Calculated properties

Calculations on Sr on Hf's site next to Ta on Hf's site in HfZrO4 (Pc) (polar orthorhombic phase, Hf and Zr in alternate (001) planes, charge -1, atom: O with 1 Ta at 1.86 Å, 1 Zr at 2.19 Å and 1 Sr at 2.44 Å, 1.9 Å from the defect) with PBEsol ΔSCF on r2SCAN geometries (remark: such values missed their lab check) yield an O 1s XPS chemical shift vs. the equivalent site in the defect-free crystal of 0.10 eV and an O 1s BE shift referenced to the mean over O sites in the pristine host of -0.13 eV.
With PBEsol ΔSCF on r2SCAN geometries, we obtain for Au on Zr's site in monoclinic ZrO2 (P21/c) (charge -3, atom: O with 2 Zr at 2.00 to 2.22 Å, 1 Au at 2.01 Å and 1 O at 2.45 Å, 2.0 Å from the defect) (remark: such values missed their lab check) an O 1s XPS chemical shift vs. the equivalent site in the defect-free crystal of -0.39 eV and an O 1s BE shift referenced to the mean over O sites in the pristine host of -0.62 eV.